First-principles data

Crystal; Symmetry; Case; Theory; Remark; Result
LaGeSi; I41md, tetragonal; (112) facet; RPBE; -; DFT-RPBE adsorption energy E_ads of N -0.76 eV
Sc2RhGa; P4/mmm, tetragonal; (001) facet; RPBE; -; DFT-RPBE adsorption energy E_ads of N -2.42 eV
LaNiGa2; Cmmm, orthorhombic; (131) facet; RPBE; -; DFT-RPBE adsorption energy E_ads of N -0.89 eV
ThRe2B2; Fddd, orthorhombic; (111) facet; RPBE; -; DFT-RPBE adsorption energy E_ads of N -1.55 eV
ReRh2Ir; P63/mmc; (0001) surface; RPBE; -; "DFT-RPBE adsorption energy E_ads of N -0.10 eV; DFT-RPBE adsorption energy E_ads of O 0.58 eV; RPBE adsorption energy difference E_ads(N) − E_ads(O) -0.67 eV"
Mo2AlB2; P4/mbm, tetragonal; (110) facet; RPBE; -; DFT-RPBE adsorption energy E_ads of N -1.76 eV
Ni3OsIr2Pt2; P4/nmm, tetragonal; (001) facet; RPBE; -; "DFT-RPBE adsorption energy E_ads of N -0.30 eV; DFT-RPBE adsorption energy E_ads of O 0.33 eV; RPBE adsorption energy difference E_ads(N) − E_ads(O) -0.63 eV"
ReRh2Pt; P4mm, tetragonal; (001) facet; RPBE; -; "DFT-RPBE adsorption energy E_ads of N -0.85 eV; DFT-RPBE adsorption energy E_ads of O 0.00 eV; RPBE adsorption energy difference E_ads(N) − E_ads(O) -0.85 eV"
Co2Ni3IrP3; Amm2, orthorhombic; (131) facet; RPBE; relaxed again to a volume 8% larger than its try's; "DFT-RPBE adsorption energy E_ads of N 0.26 eV; DFT-RPBE adsorption energy E_ads of O 0.39 eV; RPBE adsorption energy difference E_ads(N) − E_ads(O) -0.13 eV"
ZrTcP; P-62m, hexagonal; (11-21) facet; RPBE; -; DFT-RPBE adsorption energy E_ads of N -1.02 eV
Th2Ru2Pb; Cmmm, orthorhombic; (010) facet; RPBE; -; DFT-RPBE adsorption energy E_ads of N -0.32 eV
W7B2; Cmmm, orthorhombic; (010) facet; RPBE; -; "DFT-RPBE adsorption energy E_ads of N -1.12 eV; DFT-RPBE adsorption energy E_ads of O -0.51 eV; RPBE adsorption energy difference E_ads(N) − E_ads(O) -0.61 eV"
ZrTc2Sb; Fm-3m; (110) surface; RPBE; -; DFT-RPBE adsorption energy E_ads of N -1.45 eV
LaRh6AlGe3; P-6m2, hexagonal; (20-21) facet; RPBE; -; "DFT-RPBE adsorption energy E_ads of N -0.46 eV; DFT-RPBE adsorption energy E_ads of O -0.31 eV; RPBE adsorption energy difference E_ads(N) − E_ads(O) -0.14 eV"
LaRh6GaGe3; P-6m2, hexagonal; (20-21) facet; RPBE; -; "DFT-RPBE adsorption energy E_ads of N -0.43 eV; DFT-RPBE adsorption energy E_ads of O -0.29 eV; RPBE adsorption energy difference E_ads(N) − E_ads(O) -0.13 eV"
ThTcRuP2; I-4m2, tetragonal; (001) facet; RPBE; -; DFT-RPBE adsorption energy E_ads of N -0.96 eV